Crystal; Symmetry; System; Functional; Remark; Result
gallium nitride; -; interstitial H complexed with Ga-site Si, defect charge of 0; r2SCAN; -; "net Bader charge of one nitrogen atom located 1.8 Å from the centre of the defect -1.80 e; average net Bader charge of 2 nitrogen atoms at a distance of 1.9 Å from the defect centre -1.82 e; average net Bader charge of 2 gallium atoms at a distance of 2.3 Å from the defect centre 1.63 e; net Bader charge of one nitrogen atom located 2.7 Å from the centre of the defect -1.77 e; average net Bader charge of 2 gallium atoms at a distance of 2.7 Å from the defect centre 1.61 e; average net Bader charge of 3 nitrogen atoms at a distance of 2.9 Å from the defect centre -1.60 e"
gaseous pentakis(dimethylamido)tantalum (Ta(NMe2)5); -; "N atom (bonded to 2 C and Ta; N-C 1.44 to 1.45 Å, N-Ta 2.03 Å; one of 4 alike), isolated molecule"; r2SCAN on r2SCAN+rVV10 geometries; -; "ground-state QTAIM charge of N -1.27 e; Bader charge of N with the core hole (hole charge included) -1.20 e; difference between the highest and lowest initial-state N 1s shifts of like atoms 0.07 eV"
a-Al2O3 with F coverage of 7.2 nm⁻²; -; N atom (bonded to 2 C and Si, and to Al of the surface) of intact adsorbed SiH(NMe2)3, surface concentration Γ = 0.90 nm⁻²; r2SCAN on r2SCAN+rVV10 geometries; "one small patch, and a learned potential made the glass; the surface is metastable, as it has a lower form"; "ground-state QTAIM charge of N -1.57 e; Bader charge of N with the core hole (hole charge included) -1.36 e; Bader electrons gained by the adsorbate upon core-hole creation (overestimates the charge transfer) 0.11"
β-Si3N4(0001) slab terminated by 6.0 NH2 and 6.0 NH per square nanometer of surface; -; "surface N atom (bonded to 2 H and Si, and to Hf of the adsorbate; donating an H bond to N; 0.1 Å above the adsorbate-free surface's top heavy atom; one of 2 alike) beside the adsorbed product of the step N-HfCl(NH2)2* + NH3 → N-Hf(NH2)3* + HCl (earlier: HfCl4 binds at N-H and loses Cl as HCl, then NH3 replaces the grafted group's Cl with NH2, releasing HCl (twice)), surface concentration Γ = 0.67 nm⁻²"; r2SCAN on r2SCAN+rVV10 geometries; the product may have lower forms; "ground-state QTAIM charge of N -1.64 e; Bader charge of N with the core hole (hole charge included) -1.42 e; difference between the highest and lowest initial-state N 1s shifts of like atoms 0.06 eV"
bare NiAl(110); -; N atom (bonded to 2 C and Si) of intact adsorbed SiH(NMe2)3, coverage 1.08 per nm²; r2SCAN on r2SCAN+rVV10 geometries; "at best metastable, as a reacted form is lower; the hole is probably overscreened in this small cell; a charge-transfer final state, so the main line may lie higher"; "Bader charge of N with the core hole (hole charge included) -1.34 e; Bader electrons gained by the adsorbate upon core-hole creation (overestimates the charge transfer) 0.58"
amorphous SiO2 bearing 4.1 OH groups per square nanometer; -; "N atom (in C4H12NSi; bonded to H, C and Si; accepting an H bond from O) of the adsorbed product of the step O-H* + SiH2(NHtBu)2 → O-SiH2(NHtBu)* + tBuNH2, surface concentration Γ = 0.69 nm⁻²"; r2SCAN on r2SCAN+rVV10 geometries; "one small patch, and a learned potential made the glass; the surface is metastable, as it has a lower form; the product may have lower forms"; "ground-state QTAIM charge of N -1.56 e; Bader charge of N with the core hole (hole charge included) -1.37 e; Bader electrons gained by the adsorbate upon core-hole creation (overestimates the charge transfer) 0.13"
clean MgO(100) slab; -; "N atom (bonded to 2 C and Ti, and to Mg of the surface; N-C 1.46 Å, N-Ti 1.96 Å, N-surface Mg 2.36 Å) of intact adsorbed Ti(NMe2)4, surface concentration Γ = 0.71 nm⁻²"; r2SCAN on r2SCAN+rVV10 geometries; -; "ground-state QTAIM charge of N -1.27 e; Bader charge of N with the core hole (hole charge included) -1.20 e; Bader electrons gained by the adsorbate upon core-hole creation (overestimates the charge transfer) 0.15"
aluminum nitride; P63mc; (10-10) cleavage through a layer of interstitial N, wurtzite structure, 1.62 N per nm² or 1 per 4 primitive cells of the plane, neutral cell, cut between atomic planes 1.79 Å apart, with Al and N outermost on both sides, with N on the relaxed surface after cleaving; r2SCAN; -; "net Bader charge of nitrogen -0.76 e; minimum N-N distance 1.474 Å; z(N) − z(topmost host atom) 1.30 Å; local magnetic moment on N 0.60 μB"
additional N atom in a-W2N; -; in one cell, at the most stable site, with nearby atoms W 2.10, W 2.12, W 2.12, W 2.16, W 2.21, W 2.22 Å away; r2SCAN; a learned potential made the glass; "Bader effective charge of N -1.62 e; estimated partial volume per N atom 3.5 Å^3; maximum host-atom displacement d_max (found for tungsten) 0.16 Å"
copper dialuminide; I4/mcm; interstitial N, lowest-energy site, N coordinated by 4 Al; r2SCAN; -; "net Bader charge of nitrogen -2.42 e; QTAIM atomic basin volume of N 15.5 Å^3"
bare (111)-oriented copper surface; -; N atom (bonded to O, and to 3 Cu of the surface) of intact adsorbed NO, surface concentration Γ = 1.14 nm⁻²; r2SCAN on r2SCAN+rVV10 geometries; -; "ground-state QTAIM charge of N -0.14 e; Bader charge of N with the core hole (hole charge included) -0.52 e; Bader electrons gained by the adsorbate upon core-hole creation (overestimates the charge transfer) 1.15"
tungsten; Im-3m; interstitial N, lowest-energy site, N coordinated by 6 W; r2SCAN; -; "net Bader charge of nitrogen -1.61 e; QTAIM atomic basin volume of N 8.3 Å^3"
rutile tin dioxide; -; Sn-site Ta complexed with O-site N, charge 0, atom: N with 1 Ta at 1.89 Å and 2 Sn at 2.06 to 2.09 Å, part of the defect; r2SCAN; -; N Bader charge q (ground state) -1.49 e
Ru(0001) with 1 ML of H in fcc sites; -; "N atom (in C11H24HfN3, which has no bond to the surface; bonded to 2 C and Hf; one of 2 alike) of reacted HfCp(NMe2)3 (turned into C11H24HfN3 (with H from the slab, with no bond to the surface)), surface concentration Γ = 0.99 nm⁻²"; r2SCAN on r2SCAN+rVV10 geometries; other products may be lower; ground-state QTAIM charge of N -1.27 e
amorphous HfO2 bearing 6.7 OH groups per square nanometer; -; N atom (bonded to 2 N, and to Hf of the surface) of intact adsorbed benzotriazole, surface concentration Γ = 0.84 nm⁻²; r2SCAN on r2SCAN+rVV10 geometries; one small patch, and a learned potential made the glass; ground-state QTAIM charge of N -0.15 e
iron; Im-3m; N–vacancy complex, ferromagnetic phase, 5 Fe in the first coordination shell of N; RPBE; -; "net Bader charge of nitrogen -1.10 e; QTAIM atomic basin volume of N 9.2 Å^3; local magnetic moment on N 0.13 μB; net magnetic moment change vs. the perfect lattice -1.4 μB"
TiN(111) with a complete NH monolayer at the would-be N positions; -; "surface N atom (bonded to 3 Ti, and to Ti of the adsorbate; level with the adsorbate-free surface's top heavy atom) beside the adsorbed product of the step N-H* + TiCl4 → N-TiCl3* + HCl, surface concentration Γ = 1.08 nm⁻²"; r2SCAN on r2SCAN+rVV10 geometries; "an idealized termination; the product may have lower forms"; "ground-state QTAIM charge of N -1.49 e; Bader charge of N with the core hole (hole charge included) -1.32 e"
hydroxyl-covered wurtzite-type ZnO(0001) bearing 5.6 bridge-bonded OH groups per square nanometer; -; "N atom (in C6H18HfN3; bonded to 2 C and Hf, and to Zn of the surface; one of 2 alike) of the adsorbed product of the step O-H* + Hf(NMe2)4 → O-Hf(NMe2)3* + HNMe2, surface concentration Γ = 0.92 nm⁻²"; r2SCAN on r2SCAN+rVV10 geometries; "the slab has an unscreened polarization field; the product may have lower forms"; "ground-state QTAIM charge of N -1.23 e; Bader charge of N with the core hole (hole charge included) -1.18 e; Bader electrons gained by the adsorbate upon core-hole creation (overestimates the charge transfer) 0.24; difference between the highest and lowest initial-state N 1s shifts of like atoms 0.34 eV"
h-BN; P63/mmc; O on N's site, at the measured lattice, charge +1, atom: N with 3 B at 1.41 to 1.47 Å, 2.5 Å from the defect; r2SCAN; -; "N Bader charge q (ground state) -2.22 e; change in N Bader charge relative to the perfect crystal 0.00 e"
bare (111)-oriented iridium surface; -; "N atom (bonded to 2 C and Ta, and to Ir of the surface; one of 3 alike) of intact adsorbed Ta(NMe2)5, surface concentration Γ = 0.98 nm⁻²"; r2SCAN on r2SCAN+rVV10 geometries; partly dissociated, with a bond stretched by over 18%; "ground-state QTAIM charge of N -1.14 e; Bader charge of N with the core hole (hole charge included) -1.15 e; Bader electrons gained by the adsorbate upon core-hole creation (overestimates the charge transfer) 0.72; difference between the highest and lowest initial-state N 1s shifts of like atoms 0.34 eV"
Mo(110) with one threefold-site O atom per two top-layer Mo atoms (2×1 periodicity); -; "N atom (in C9H17HfN2; bonded to 2 C and Hf, and to Mo of the surface) of reacted HfCp(NMe2)3 (split into C9H17HfN2 (on Mo and O) and C2H6N (on Mo)), surface concentration Γ = 0.89 nm⁻²"; r2SCAN on r2SCAN+rVV10 geometries; other products may be lower; "ground-state QTAIM charge of N -1.26 e; Bader charge of N with the core hole (hole charge included) -1.20 e; Bader electrons gained by the adsorbate upon core-hole creation (overestimates the charge transfer) 0.53"
bare RuAl(110); -; N atom (bonded to 2 H and C, and to Ru of the surface) of intact adsorbed aniline, coverage 1.00 per nm²; r2SCAN on r2SCAN+rVV10 geometries; -; "ground-state QTAIM charge of N -1.21 e; Bader charge of N with the core hole (hole charge included) -1.28 e; Bader electrons gained by the adsorbate upon core-hole creation (overestimates the charge transfer) 0.63"
bare NiSi(010), in the setting Pnma, whose b is the shortest axis; -; N atom (bonded to 3 C and Al) of intact adsorbed AlH3(NMe3), coverage 0.89 per nm²; r2SCAN on r2SCAN+rVV10 geometries; "the thin slab distorts; the surface is metastable, as it has a lower form; at best metastable, as a reacted form is lower"; ground-state QTAIM charge of N -1.29 e
gaseous hydrogen cyanide (HCN); -; N atom (bonded to C), molecule in isolation; r2SCAN on r2SCAN+rVV10 geometries; -; "ground-state QTAIM charge of N -1.15 e; Bader charge of N with the core hole (hole charge included) -0.86 e"